[HSE06] NbSe2I2, ultrathin sheet: VBM depth below vacuum = 5.87 eV